Simulation summary

crystal, symmetry, system, theory, remark, result
amorphous indium gallium oxide with an atomic In:Ga ratio of 1:5, -, "O atom (bonded to 2 Ga; 3.01 Å from the defect) at interstitial H (charge -1; as H on metal; nearest metals Ga at 1.9 Å, In at 1.9 Å, Ga at 3.0 Å, Ga at 3.2 Å and Ga at 3.5 Å)", DFT-r2SCAN, "not checked against measurements; a learned potential made the glass; usually not the lowest form at this charge; without the cell's charged background, about 0.2 eV higher per unit of positive charge; with the core hole its sign may differ", "O 1s binding energy shift without final-state effects, relative to the O average in the defect-free film -1.03 eV; initial-state chemical shift of the O 1s XPS binding energy from the same atom's defect-free value 0.00 eV"
diamond (Fd-3m) with Sn on 0.781% of the C sites (1.4×10²¹ cm⁻³), -, "periodic array of neutral dopants, at the undoped r2SCAN lattice, no spin-orbit coupling", DFT-r2SCAN, not checked against measurements, shift of the lowest VBM sublevel (doped − undoped) -0.569 eV; spectral weight of the lowest sublevel of the split valence band edge 38 %; doping-induced shift of the second-lowest sublevel of the split valence band edge 0.415 eV; VBM spectral weight (second split component from the bottom) 59 %
(0001) surface of β-Si3N4 with OH and NH coverages of 6.0 and 6.0 nm⁻², -, "Zr atom (bonded to 4 Cl, and to O of the surface) of intact adsorbed ZrCl4, coverage 0.67 per nm²", HSE06 ΔSCF on r2SCAN+rVV10 geometries, "its lab check passed, but had no case like this; the surface is metastable, as it has a lower form; its calibration, in a metal, may not carry over; a bond of the surface opens; less sure for a transition metal in a compound", binding energy Eb of the zirconium 3d5/2 level with respect to the vacuum level of the surface without adsorbates (calibrated to one measured line) 188.09 eV
zinc blende AlN with B on 16.7% of the cation sites and Gd on 16.7% of the cation sites, -, "stress-free, one quasi-random Al32B8Gd8N48 cell", DFT-PBEsol, not checked against measurements; sensitive to the k-mesh or electronic state, energy relative to the wurtzite phase 50.2 meV per formula unit
c-BN, -, "defect pair of a S-for-N substitution and a Si-for-B substitution, charge 0, atom: Si with 3 N at 1.64 to 1.74 Å, 1 B at 1.92 Å and 1 S at 2.12 Å, part of the defect", DFT-r2SCAN, -, QTAIM atomic charge of Si in the ground state 2.86 e
gas-phase dissociative ionization e⁻ + Zr(OMe)4(PH3) → Zr(OMe)4 + PH3⁺ + 2 e⁻, -, -, PBE0-D3(BJ)//ωB97X-D3(BJ), not checked against measurements, thermodynamic threshold (T = 0 K) 9.83 eV
hydroxyl-terminated wurtzite ZnO(0001) with bridging OH at a surface density of 5.6 nm⁻², -, "surface O atom (bonded to H and Zn, and to Zn of the adsorbate; 0.6 Å above the adsorbate-free surface's top heavy atom) beside the adsorbed product of the step O-H* + ZnMe2 → O-ZnMe* + CH4, coverage 0.92 per nm²", HSE06 ΔSCF on r2SCAN+rVV10 geometries, "its lab check passed, but had no case like this; the slab has an unscreened polarization field; the slab's own field lowers the top's lines by roughly 0.2 eV against the substrate's; the product may have lower forms", binding energy Eb of the oxygen 1s level with respect to the vacuum level of the surface without adsorbates (calibrated to one measured line) 534.53 eV; ΔBE(O 1s) vs. the substrate peak 1.42 eV
zinc-blende InP, F-43m, "V on In's site, neutral, 2 unpaired electrons", HSE06 (partly with r2SCAN force constants) + T-matrix, not checked against measurements; leaves out scattering by the defect's spin or reorientation, lowest phonon resonance frequency (sharp or broad resonance) in the scattering phase shifts 3.0 THz
HfZrO4, Pc, "Ga on Hf's site next to N on O's site, polar orthorhombic phase, Hf and Zr in alternate (001) planes, charge +1, spin 1/2, on the O site with 2 Hf and 1 Zr at a mean 2.11 Å, about C1 symmetry, nucleus: O with 2 Zr at 1.97 to 2.04 Å, 2.79 Å from the atom with the most spin", DFT-HSE06, -, spin-up minus spin-down p occupation in the atom's PAW sphere 0.014 electrons
atomic Si adsorbed on Ni-terminated δ-Ni2Si(100) (axes b < a < c) precovered with 15.3 Si per nm², -, 1.05 nm² cell, rev-vdW-DF2, this method missed its lab check on clean surfaces; the surface itself rearranges, ΔΔE_ads vs. clean surface (positive = weaker binding) 0.82 eV
"Si(100)-(2×1), with one H on each dimer atom", -, "reaction Si-H* + InEt3 → Si-InEt2* + C2H6 (ligand exchange on a hydrogen-ended surface), 1.18 nm² cell", r2SCAN+rVV10, "its k-points omit Γ, so the gap may be too wide", position of the slab's highest filled level on the vacuum scale prior to the reaction step -5.25 eV; lowest unoccupied orbital energy of the unreacted slab on the vacuum scale -3.56 eV; vacuum-aligned highest occupied eigenvalue of the slab in the final state without any gas-phase product -4.95 eV
Al1 N1, -, "defect pair of a Ga-for-Al substitution and a N vacancy, net spin 1 μB at charge +2 and 0 μB at charge +1", DD-r2SCAN, -, (2+/+) double donor level above the valence band 1.42 eV; (2+/+) double donor level below the conduction band 5.23 eV
bulk ScF3, Pm-3m, etch reaction ScF3(s) + 3 C2H6(g) → Sc(C2H5)3(g) + 3 HF(g), ωB97M-V//r2SCAN+rVV10, only r2SCAN+rVV10 has a lab check's verdict, overall energy of reaction per atom etched 11.75 eV
Cu6Sn5, C2/c, "η′-phase structure, axes b < c < a, β = 98°, in shear on (110) along [-110], other stresses relaxed", DFT-r2SCAN, -, normal strain εn across the shear plane at γ = 1.4% 0.0 %; normal strain εn across the shear plane at γ = 3.5% 0.0 %; normal strain εn across the shear plane at γ = 7% 0.1 %; normal strain εn across the shear plane at γ = 10.5% 0.6 %; normal strain εn across the shear plane at γ = 14% 1.2 %; normal strain εn across the shear plane at γ = 17.5% 1.8 %
surface-bound Al(C2H5)Cl2 on aluminum-terminated Ni2Al3(10-11), -, -, rev-vdW-DF2, -, shortest bond between an Al atom of the adsorbate and an Al atom of the surface 2.53 Å; smallest bond length between Cl of the adsorbate and Al of the surface 2.38 Å; adsorbate Al–C bond length 1.97 Å; intramolecular C–C bond length of the adsorbed species 1.54 Å; largest Al-Cl bond length inside the adsorbate 2.37 Å
amorphous indium zinc oxide with an atomic In:Zn ratio of 2:1, -, "O atom (bonded to 3 In and 1 Zn; 2.85 Å from the defect) at an O vacancy holding one H (charge +1; as H on metal; the missing O was bonded to 3 In and 1 Zn; nearest metals In at 2.0 Å, Zn at 2.2 Å, In at 2.2 Å, In at 2.7 Å and Zn at 3.3 Å)", DFT-r2SCAN, such values missed their lab check; a learned potential made the glass, ¹⁷O NMR quadrupolar coupling parameter C_Q -3.58 MHz; EFG asymmetry parameter η 0.72
reaction Ni(EtCp)2* → Ni(cyclo[C(CHCH3)CHCHCHCH])(EtCp)* + H* on Ni/Si-terminated NiSi(111) precovered with 7.8 Ni per nm², -, 1.54 nm² cell, optB88-vdW//rev-vdW-DF2, the same calculation in rev-vdW-DF2 missed its lab check on clean surfaces' barriers; the clean surface was searched harder than the layer; it binds differently on the clean surface, "coverage-induced shift of the transition-state energy from its clean-surface value, both relative to the gas phase -0.67 eV"
Sc substituting for Cu at the Σ5 (310)[001] symmetric tilt grain boundary in fcc Cu, -, "one Sc atom per 0.20 nm² of boundary, pulled along its normal at 0 K with the lateral lattice held, 40-site bicrystal 3.6 Å across at its narrowest with boundaries 12 Å apart, strain counted from the clean bicrystal's length", DFT-r2SCAN, not fully relaxed, "max. cavity radius r_max (to nearest nucleus, ε = 30%) 2.8 Å; greatest lateral slip between neighboring atoms at 30% applied strain 1.9 Å"
amorphous InGaZnO_x (In/Ga/Zn molar ratio 5/1/6), -, "O atom (bonded to 1 In, 1 Ga and 2 Zn; 3.01 Å from the defect) at an O vacancy holding one H (charge -1; as H on metal; the missing O was bonded to 4 Zn; nearest metals Zn at 1.8 Å, Zn at 1.9 Å, Zn at 2.1 Å, Zn at 2.1 Å and Ga at 3.5 Å)", HSE06 on r2SCAN geometries, "such values missed their lab check; a learned potential made the glass; it may ionize in a larger cell; metals trap two of the electrons, and in HSE06 such forms are almost never as stable as charge +1", ¹⁷O NMR quadrupolar coupling parameter C_Q 1.89 MHz
an extra Ar atom in amorphous Ta36Si14N50, -, "in one cell, at the most stable site, with nearby atoms N 2.59, N 2.64, N 2.68, N 2.70, Ta 2.85, Si 2.87, N 2.88, N 2.90, Ta 2.93, N 2.95, Si 2.97, Ta 3.12, Ta 3.16, Ta 3.41 Å away, without zero-point energy", DFT-r2SCAN, "not checked against measurements; the glass itself settled at a site, which makes this unsure; a learned potential made the glass", "solution energy at the most stable site per atom, from Ar gas 2.92 eV"
bare (110)-oriented tungsten surface, -, "Co atom (in C5H5Co; bonded to 5 C, and to 4 W of the surface) of the adsorbed product of the step Co(C5H5)(CO)* → Co(C5H5)* + CO* (earlier: CoCp(CO)2 dissociates at its bond to CO), coverage 0.88 per nm²", r2SCAN+rVV10, the product may have lower forms, "distance from Co to its nearest bonded C neighbour 2.07 Å; largest bonded Co–C distance 2.10 Å; smallest r(Co–W) to a substrate atom 2.36 Å; longest Co–W(surf) bond length 2.80 Å; height along the surface normal, measured from the adsorbate-free slab's topmost heavy atom 1.7 Å"
Mo3 Si1, Pm-3n, "Mo diffusion via vacancies, self-diffusion", optB86b-vdW on r2SCAN geometries, not checked against measurements; an upper bound; activation energies built on it missed their lab check, migration barrier in all three dimensions 3.04 eV
gas-phase ion-pair formation e⁻ + Mo(CO)(PMe3) → Mo(PMe3)⁻ (as loosely held pieces) + CO⁺ + e⁻, -, -, r2SCAN-D4//ωB97X-D3(BJ), not checked against measurements, thermodynamic threshold (T = 0 K) 15.62 eV
pristine TiN(100), -, "I atom (bonded to Ti of the surface) of the adsorbed product of the step SiH2I2 → SiH2I* + I*, coverage 0.86 per nm²", r2SCAN+rVV10, the program warned about the relaxation's electronic state; the product may have lower forms, "iodine–titanium bond distance to the surface 2.78 Å; height along the surface normal, measured from the adsorbate-free slab's topmost heavy atom 2.8 Å"
amorphous InGaZnO_x (In/Ga/Zn molar ratio 1/4/1), -, "O atom (neighbours Ga at 1.81 Å (which has 4 O), Zn at 1.99 Å (4 O), In at 2.26 Å (5 O); 2.53 Å from the defect) at an O vacancy holding two H (charge 0; as two H on metals; the missing O was bonded to 1 In, 1 Ga and 1 Zn; nearest metals Zn at 2.1 Å, Ga at 2.2 Å, In at 2.6 Å, Ga at 2.8 Å and Zn at 3.1 Å)", DFT-r2SCAN, not checked against measurements; a learned potential made the glass; with the core hole its sign may differ, "O 1s binding energy shift without final-state effects, relative to the O average in the defect-free film -0.50 eV; initial-state chemical shift of the O 1s XPS binding energy from the same atom's defect-free value -0.49 eV"
Ir1 Si1, Pnma, 0.2 at.% excess Si, r2SCAN + transition-state theory with r2SCAN vibrations, "this method missed its lab check on diffusion in compounds; the perfect crystal would probably distort at 0 K; a lower path may exist; the crystal distorts easily, so it may depend on the cell; may not be converged with the cell's size", Arrhenius prefactor for net Ir transport diffusivity (not tracer diffusivity) along b 2e-07 cm²/s
transformation of Si(CH3)2(OSiH3)(CH2CH3) plus H2O into Si(OH)(CH3)2(CH2CH3) plus SiH3(OH) under aqueous conditions, -, "undissociated molecules at 1 mol/L in pure water, no explicit solvent", PBE0-D3(BJ)/SMD//B3LYP-D4, checked against only a few measurements, Gibbs free energy change for the reaction at 25 °C 9.1 kJ/mol
saddle point for the gas-phase TiCl3I + HI → TiCl2I2 + HCl protonolysis reaction, -, singlet path, ωB97X-D3(BJ), -, r_H–Cl (forming bond) 1.58 Å; Mayer bond order of the developing hydrogen–chlorine bond 0.40
Hf1 O2, -, "recoil event initiated on the hafnium sublattice, monoclinic baddeleyite structure, axes a < b < c, β = 99°, bonded to 7 O, 192-atom cell at 0 K, kicked along [-0.66 0.46 -1], 10° from pointing at a bonded neighbour, on a line that passes 0.4 Å from the O atom 2.2 Å ahead, one trajectory after a recoil of 61.6 eV", r2SCAN molecular dynamics, -, potential energy increase ΔU with respect to the ideal lattice after 8.2 fs 6.19 eV; potential energy increase ΔU with respect to the ideal lattice after 12.43 fs 11.41 eV; potential energy increase ΔU with respect to the ideal lattice after 18.92 fs 15.42 eV; potential energy increase ΔU with respect to the ideal lattice after 28.21 fs 26.51 eV; potential energy increase ΔU with respect to the ideal lattice after 42.82 fs 29.57 eV; potential energy increase ΔU with respect to the ideal lattice after 61.91 fs 30.71 eV
the reaction CH3CH2I* → CH2CH2I* + H* on Ru(0001) precovered with 9.8 O per nm², -, 1.02 nm² cell, RPBE//rev-vdW-DF2, "the barrier may be too high, as the path starts above the reactants' lowest state; the clean surface's value is doubtful", "coverage-induced shift of the transition-state energy from its clean-surface value, both relative to the gas phase 1.83 eV"
α-cristobalite SiO2(101) with 4.9 single silanols per nm², -, "reaction Zn-O-H* + InMe3 → Zn-O-InMe2* + CH4 (next cycle's ligand exchange; following O-H* + ZnMe2 → O-ZnMe* + CH4 and then O-ZnMe* + H2O → O-Zn(OH)* + CH4; the grafted Zn is bonded to one O and one OH of the surface), 1.63 nm² cell", r2SCAN+rVV10, not checked against measurements; other bonds change too, "reaction energy from separated reactants to separated products -1.72 eV; ΔE (separated reactants → adsorbed products, before desorption) -1.85 eV; E_des of the gas-phase product 0.13 eV"
"Sr/Ti co-doped zinc-blende AlN (8.33% Sr and 8.33% Ti, as fractions of cation sites)", -, "stress-free, one quasi-random Al40Sr4Ti4N48 cell", r2SCAN+rVV10, -, volume per cation 22.37 Å3